Calculated properties

With r²SCAN, we obtain for Ag₂Au₃ (P4/m) an orbital-resolved DOS at E_F for Ag 4d (eV⁻¹ per Ag atom) of 0.041 and an orbital-resolved DOS at E_F for Au 5d (eV⁻¹ per Au atom) of 0.078.
With r²SCAN, we obtain for La₂MgCu₄Ga₃ (P4̄m2) an orbital-resolved DOS at E_F for La 5d (eV⁻¹ per La atom) of 1.30, an orbital-resolved DOS at E_F for La 4f (eV⁻¹ per La atom) of 0.090, an orbital-resolved DOS at E_F for Cu 3d (eV⁻¹ per Cu atom) of 0.14, an orbital-resolved DOS at E_F for Ga 4s (eV⁻¹ per Ga atom) of 0.036 and an orbital-resolved DOS at E_F for Ga 4p (eV⁻¹ per Ga atom) of 0.74.
Calculations on Ni₄AuGa₃ (P4/mmm) with r²SCAN yield an orbital-resolved DOS at E_F for Ni 3d (eV⁻¹ per Ni atom) of 0.70, an orbital-resolved DOS at E_F for Au 5d (eV⁻¹ per Au atom) of 0.16, an orbital-resolved DOS at E_F for Ga 4s (eV⁻¹ per Ga atom) of 0.037 and an orbital-resolved DOS at E_F for Ga 4p (eV⁻¹ per Ga atom) of 0.31.
Calculations on Mg3PdIn3Ge2 (P-62m) with r²SCAN yield an orbital-resolved DOS at E_F for Pd 4d (eV⁻¹ per Pd atom) of 0.047, an orbital-resolved DOS at E_F for In 5s (eV⁻¹ per In atom) of 0.041, an orbital-resolved DOS at E_F for In 5p (eV⁻¹ per In atom) of 0.15, an orbital-resolved DOS at E_F for Ge 4s (eV⁻¹ per Ge atom) of 0.014 and an orbital-resolved DOS at E_F for Ge 4p (eV⁻¹ per Ge atom) of 0.35.